## an SnS-type monolayer of SnS, at +4% biaxial strain, uniform polarization reversal at fixed lattice, at the transition state
r²SCAN+rVV10 results
remark: not checked against measurements
length of the shortest Sn–S bond at the 5-coordinated Sn site: 2.54 Å
max. Sn-S distance (Sn CN = 5): 3.45 Å